{"formula": "Ca2O8Ti3", "sg": "C2/m, monoclinic", "xc": "DFT-r2SCAN", "E_form [eV per atom]": -3.4}
{"formula": "BiCuPtS2", "sg": "Cmc2_1, orthorhombic", "xc": "DFT-r2SCAN", "E_form [eV per atom]": -0.3}
{"formula": "MnRh2O4", "sg": "Fd-3m", "xc": "r2SCAN+U", "E_form [eV per atom]": -1.3}
{"formula": "Ga2Hg5Se8", "sg": "I-4m2, tetragonal", "xc": "r2SCAN+rVV10", "E_form [eV per atom]": -0.4}
{"formula": "Ta", "sg": "Im-3m", "xc": "DFT-r2SCAN", "E_form [eV per atom]": 0.0}
{"formula": "KS4SiY", "sg": "P2_1, monoclinic", "xc": "DFT-r2SCAN", "E_form [eV per atom]": -1.6}
{"formula": "Gd6Zn23", "sg": "Fm-3m, cubic", "xc": "r2SCAN+rVV10", "E_form [eV per atom]": -0.3}
{"formula": "ZnBeTe2", "sg": "I-42d", "xc": "DFT-r2SCAN", "E_form [eV per atom]": -0.5}
{"formula": "As4Be8P12Si7Zr", "sg": "P1, triclinic", "xc": "DFT-HSE06", "E_form [eV per atom]": -0.4}
{"formula": "CY5", "sg": "R-3m, rhombohedral", "xc": "DFT-r2SCAN", "E_form [eV per atom]": -0.2}
{"formula": "O7RuY3", "sg": "C222_1, orthorhombic", "xc": "DFT-r2SCAN", "E_form [eV per atom]": -3.0}
{"formula": "In2O7V2", "sg": "Fd-3m, cubic", "xc": "DFT-r2SCAN", "E_form [eV per atom]": -2.2}
{"formula": "Y3GaC", "sg": "Pm-3m", "xc": "r2SCAN+rVV10", "E_form [eV per atom]": -0.6}
{"formula": "ordered As2Te0.75S2.25", "sg": "P-1, triclinic", "xc": "HSE06+D3", "E_form [eV per atom]": -0.1}
{"formula": "Co6FeMn", "sg": "Amm2, orthorhombic", "xc": "r2SCAN+rVV10", "E_form [eV per atom]": -0.1}
{"formula": "Ni3Sn4Th3", "sg": "I-43d, cubic", "xc": "DFT-r2SCAN", "E_form [eV per atom]": -0.6}
{"formula": "P2Rh3Sr", "sg": "C2/m, monoclinic", "xc": "DFT-r2SCAN", "E_form [eV per atom]": -0.9}
{"formula": "AlO4Ta", "sg": "C2/m, monoclinic", "xc": "r2SCAN+rVV10", "E_form [eV per atom]": -3.2}
{"formula": "Cu2HgGeTe2Se2", "sg": "C2", "xc": "r2SCAN+rVV10", "E_form [eV per atom]": -0.2}
{"formula": "Bi3Gd", "sg": "P6_3/mmc, hexagonal", "xc": "DFT-r2SCAN", "E_form [eV per atom]": -0.4}
{"formula": "MoN2Sr", "sg": "P6_3/mmc, hexagonal", "xc": "DFT-r2SCAN", "E_form [eV per atom]": -0.8}
{"formula": "Ga4KNa3Se6", "sg": "C2/m, monoclinic", "xc": "r2SCAN+rVV10", "E_form [eV per atom]": -1.0}
{"formula": "Co24OS32", "sg": "R-3m, rhombohedral", "case": "NSP calculation", "xc": "DFT-r2SCAN", "E_form [eV per atom]": -0.5}
{"formula": "AlLaNi4", "sg": "Cmmm, orthorhombic", "xc": "DFT-r2SCAN", "E_form [eV per atom]": -0.4, "experimental value": "AlLaNi4 (P6/mmm): formation enthalpy -58.6 kcal/mol (aluminum solution calorimetry)"}